HSE06 ΔSCF on r²SCAN geometries run on amorphous InGaZnO4, Zn atom (with a share of the trapped electrons; neighbours O at 2.01, 2.01 and 2.22 Å; nearest metal Ga at 2.48 Å; 3.75 Å from the defect) at interstitial H (charge -1; as a hydroxyl; nearest metals Ga at 2.4 Å, Ga at 2.5 Å, Zn at 2.8 Å, Ga at 2.9 Å and Ga at 3.1 Å) (remark: not checked against measurements; a learned potential made the glass; metals trap two of the electrons, and in HSE06 such forms are almost never as stable as charge +1; without the cell's charged background, about 0.2 eV higher per unit of positive charge) finished: Zn 2p core-level shift (CLS) from the mean Zn binding energy in the pristine film = 0.02 eV